DFT results

formula; space group; system; method; remark; result
the reaction Mo(CO)6* + O* → Mo(CO)5* + CO2* on Mo(110) precovered with 4.6 O per nm²; -; 1.75 nm² cell; rev-vdW-DF2; "this method missed its lab check on clean surfaces' barriers; the barrier may be too high, as the path starts above the reactants' lowest state; the clean surface's cell may differ in width"; transition-state energy relative to that on the clean surface, both referenced to the gas phase 0.83 eV
one Re atom on free-standing pristine monolayer 1H-NbS2; -; at the transition state for passing through; rev-vdW-DF2; -; "perpendicular distance from the mid-plane of the sheet 0.10 Å; Bader charge of Re 0.67 e; Hirshfeld atomic spin moment, Re 0.00 Bohr magnetons; total spin moment of the cell 0 Bohr magnetons; r_min(Re–S) 2.37 Å; r_min(Re–Nb) 2.52 Å"
gas-phase dissociation Ru(CO)4(CNMe)⁻ (in loosely held pieces) → Ru(CO)4⁻ + CNMe; -; CNMe: methyl isocyanide; ωB97M-V//ωB97X-D3(BJ); not checked against measurements; dissociation energy (T = 0 K) 0.41 eV
the gas-phase dissociation SnH2F⁺ → SnHF + H⁺; -; -; ωB97M-V//ωB97X-D3(BJ); not checked against measurements; dissociation energy (T = 0 K) 6.94 eV
the gas-phase dissociative electron attachment e⁻ + Mo(MeCp)(CO)2(NO) → Mo(MeCp)(CO)2⁻ + NO; -; -; ωB97M-V//ωB97X-D3(BJ); not checked against measurements; thermodynamic threshold energy at 0 K 1.66 eV
Pt(111) with adsorbed NHNH; -; -; rev-vdW-DF2; -; "nearest surface Pt distance from adsorbate N 2.01 Å; nitrogen–hydrogen bond length in the adsorbate 1.03 Å; length of the N–N bond in the adsorbed state 1.35 Å"
amorphous InGaZnO4 (cooled at 3 K/ps); -; "Ga atom (neighbours O at 1.79, 1.81, 1.84 and 1.90 Å; nearest metal Ga at 2.94 Å), defect-free, quenched sample 3"; LAK ΔSCF on r²SCAN geometries; "not checked against measurements; a learned potential made the glass"; Ga 2p core-level shift (CLS) from the mean Ga binding energy in the pristine film -0.27 eV
association of [Cu(NH₃)(H₂O)₄]²⁺ and NH₃ yielding [Cu(NH₃)₂(H₂O)₄]²⁺ in aqueous medium; -; -; PBE0-D3(BJ)/SMD//B3LYP-D4 with 12 explicit outer waters; "the same calculation in ωB97M-V/SMD missed its lab check; the method's mean absolute error on like measurements is 2.2 log units"; log10 K_assoc at T = 25 °C 4.6
the reaction CH2CCH* → CH2CC* + H* on Al/Ir-terminated IrAl(110); -; -; r²SCAN+rVV10//rev-vdW-DF2; "the same calculation in rev-vdW-DF2 missed its lab check; a much lower path may exist"; activation barrier relative to the adsorbed reactant 1.63 eV
gas-phase electron–CFClBr collision process yielding the CFCl⁺ fragment ion, a neutral Br atom and 2 free electrons; -; -; ωB97M-V//ωB97X-D3(BJ); not checked against measurements; thermodynamic threshold energy at 0 K 11.86 eV
gaseous BH2OCH(CH2N(CH3)2)(CH3); -; 10 Pa in 100 Pa of N2; unimolecular rate theory on ωB97M-V//PBE0-D3(BJ); "this method missed its lab check on main-group rates; faster routes may be missing"; "log k upper limit (base 10, k in s⁻¹) for total one-step unimolecular decomposition at 100 °C -22.2; log k upper limit (base 10, k in s⁻¹) for total one-step unimolecular decomposition at 200 °C -13.4; log k upper limit (base 10, k in s⁻¹) for total one-step unimolecular decomposition at 300 °C -7.5; log k upper limit (base 10, k in s⁻¹) for total one-step unimolecular decomposition at 400 °C -3.4; minimum possible temperature for the overall single-step unimolecular decomposition rate to reach 0.01 s⁻¹ 445 °C"
the reaction CH3C(N)NH* → CH3C(N)N* + H* on Co(0001); -; -; optB88-vdW//rev-vdW-DF2; not checked against measurements; ΔE_rxn (species adsorbed separately) 0.07 eV
As dangling bond (back-bonded to two Ga and one Al) near the Al₂O₃/As-terminated GaAs(001) interface; -; 1.0 Å into the GaAs from interface 2, the lower As-terminated (001) face of GaAs against Al2O3, total charge 0, reaction: As-H → bare As + H in a nearby bond; RPBE + transition-state theory with a kT/h prefactor; "one path at one site in one model; the bonds that change differ from those named; not checked against measurements"; "log10 of the ZPE-corrected forward rate constant in s⁻¹ at 125 °C -5.7; log10 of the ZPE-corrected forward rate constant in s⁻¹ at 400 °C 2.1"
O adatom layer on the (0001) face of ruthenium; -; 1.02 nm² cell; harmonic free energies on rev-vdW-DF2; "rough, and ignores reactions; a lower bound, as no denser layer was counted"; "coverage in equilibrium with 10 Pa of O₂ at 200 °C 15.7 per nm²; coverage in equilibrium with 10 Pa of O₂ at 300 °C 15.7 per nm²; coverage in equilibrium with 10 Pa of O₂ at 400 °C 15.7 per nm²"
gas-phase dissociative ionization e⁻ + NiCl2(thf) → NiCl2⁺ + THF + 2 e⁻; -; thf: tetrahydrofuran; PBE0-D3(BJ)//ωB97X-D3(BJ); "not checked against measurements; a ground state's spin is unsure"; thermodynamic threshold energy at 0 K 12.26 eV
the gas-phase dissociation BMe2(OEt)⁺ → BMe2⁺ + OEt; -; -; ωB97M-V//ωB97X-D3(BJ); "not checked against measurements; a structure keeps a stray imaginary mode"; dissociation energy (T = 0 K) 2.24 eV
the gas-phase ligand exchange WF6 + AlH(CH3)2 → WHF5 + Al(CH3)2F; -; -; transition-state theory with Eckart tunneling on PW6B95-D3(BJ)//ωB97X-D3(BJ); "not checked against measurements; overstated, as the saddle lies below the reactants"; "log10 k_HPL at 100 °C (k in cm³/molecule/s) -14.0; log10 k_HPL at 200 °C (k in cm³/molecule/s) -14.0; log10 k_HPL at 300 °C (k in cm³/molecule/s) -13.9; log10 k_HPL at 400 °C (k in cm³/molecule/s) -13.9"
Sn on In's site with added H near the interface of amorphous Al2O3 on bixbyite In2O3(001); -; 0.9 Å into the bixbyite In2O3 from interface 1; r²SCAN; "one site in one model; this method missed its lab check"; "O–H separation at charge state +2 1.035 Å; harmonic wavenumber of the O-H stretching vibration for charge state +2 2397 cm^-1; O-H stretching-mode wavenumber including anharmonicity, charge state +2 1857 cm^-1; O-D stretch frequency in the harmonic approximation, charge state +2 1745 cm^-1; anharmonic ν(O-D), q = +2 1436 cm^-1"
ferroelectric LiNbO3; R3c; Ga on Nb's site; r²SCAN; -; "number of unpaired electrons in the +4 charge state 0.0; number of unpaired electrons in the +3 charge state 1; number of unpaired electrons in the +2 charge state 0.0; number of unpaired electrons in the -2 charge state 0.0; Ga site-projected magnetic moment inside the PAW augmentation sphere, defect charge +3 0.00 Bohr magnetons"
gaseous CH2CN; -; name: cyanomethyl radical; B2GP-PLYP-D3(BJ)//ωB97X-D3(BJ); not checked against measurements; "VIE 10.19 eV; EA_v 1.48 eV; vertical detachment energy of the anion 1.61 eV"
•N≡Ga3 center near the Si₃N₄ interface with polar Al₀.₂₅Ga₀.₇₅N surfaces; -; 1.0 Å into the Al0.25Ga0.75N from interface 2, the N face, (000-1), of Al0.25Ga0.75N against Si3N4; r²SCAN; "one site in one model; the same calculation in HSE06 failed its lab check on Si and SiC"; Fermi level position above the Al₀.₂₅Ga₀.₇₅N VBM where the stable charge state changes between 0 and -1 1.13 eV
Ir(111)-(2×2) with 0.25 ML of O in fcc sites; -; "surface Ir atom (bonded to 9 Ir, and to N of the adsorbate; 1.1 Å below the adsorbate-free surface's top heavy atom) beside reacted N2O (split into N2 (on Ir) and O (on Ir)), coverage 0.98 per nm²"; r²SCAN on r²SCAN+rVV10 geometries; other products may be lower; "Bader charge on Ir in the ground state 0.15 e; Bader charge of Ir with the core hole (hole charge included) -0.01 e"
polar orthorhombic Hf₀.₅Zr₀.₅O₂ (space group Pca2₁); -; (001) film at -2% biaxial strain, one quasi-random Hf16Zr16O64 cell, single domain, axis 1 the long one and 3 along the polarization as counted from fluorite; PBEsol; not checked against measurements; "elastic constant C11 449 GPa; elastic constant C22 396 GPa; elastic constant C33 409 GPa; elastic constant C23 149 GPa; elastic constant C13 143 GPa; elastic constant C12 199 GPa"
amorphous In-Ga-Zn oxide (In:Ga:Zn = 1:3:6); -; "Ga atom (bonded to 4 O; 3.55 Å from the defect) at an O vacancy holding one H (charge -1; as H on metal; the missing O was bonded to 1 In, 1 Ga and 2 Zn; nearest metals Ga at 1.9 Å, Zn at 2.0 Å, Zn at 2.3 Å, In at 2.9 Å and Zn at 3.5 Å)"; LAK on r²SCAN geometries; "such values missed their lab check; a learned potential made the glass; it may ionize in a larger cell; metals trap two of the electrons, and in HSE06 such forms are almost never as stable as charge +1"; ⁷¹Ga QCC (C_Q) 23.8 MHz
aqueous-phase reaction between Br₂ and S(GeH₃)(GeH₂OH) forming SBr(GeH₃) and GeH₂Br(OH); -; undissociated molecules at 1 mol/L in pure water, no explicit solvent; ωB97M-V/C-PCM//B3LYP-D4; checked against only a few measurements; Gibbs free energy of reaction at 25 °C -68.7 kJ mol⁻¹
amorphous Ta₂O₅ with 4.7 OH/nm²; -; reaction HfI4 → HfI3* + I*, 1.27 nm² cell; HSE06-D3(BJ)//r²SCAN+rVV10; "r2SCAN+rVV10 missed its lab check on barriers; a lower path may exist; one patch of a glass that a learned potential made; the saddle covers only part of the step; the slab has a lower form"; ETS − E(separated reactants) -2.26 eV
dipolar dissociation (DD) channel e⁻ + GeH₂(NH₂)₂ → [NH₂]⁻ + [GeH₂(NH₂)]⁺ + e⁻ (gas phase); -; -; PBE0-D3(BJ)//ωB97X-D3(BJ); not checked against measurements; thermodynamic threshold energy at 0 K 9.80 eV
IrF₃ adsorbed at the (011) face of IrSi with Si termination (axis convention b < a < c); -; -; rev-vdW-DF2; "this method missed its lab check on binding energies; some starts fell apart, so it may be short-lived"; "harmonic-oscillator adsorption free energy at 10 Pa, 200 °C -3.66 eV; harmonic-oscillator adsorption free energy at 10 Pa, 300 °C -3.37 eV; harmonic-oscillator adsorption free energy at 10 Pa, 400 °C -3.08 eV"
monoclinic HfO₂; -; Si_{Hf}, net spin 1 μB at charge -1 and 0 μB at charge -2; DD-r²SCAN; such values missed their lab check; vertical photoionization energy for electron emission from charge state -2 2.21 eV
O₃ adsorbed at the bare (0001) face of α-Al₂O₃; -; coverage 0.73 per nm², intact; r²SCAN+rVV10; -; adsorption energy, defined as E(adsorbate/surface) − E(surface) − E(free adsorbate) -1.19 eV
W(110) with adsorbed Al(CH₃)₃; -; -; RPBE//rev-vdW-DF2; "the same calculation in rev-vdW-DF2 missed its lab check; some starts fell apart, so it may be short-lived"; "energy of adsorption (negative = exothermic) -0.60 eV; reaction energy of formation from solid aluminum, gaseous CH₄ and gaseous H₂ 1.50 eV"
gaseous Ni(CO)2(SMe2)⁺; -; doublet, cation of: dicarbonyl(dimethyl sulfide)nickel; ωB97X-D3(BJ); -; "distance from the nickel centre to a ligand carbon atom 1.938 Å; r(Ni-S) 2.261 Å; C–Ni–C interatomic angle 103 degrees; smallest C–Ni–S bond angle 108 degrees; largest C–Ni–S bond angle 149 degrees"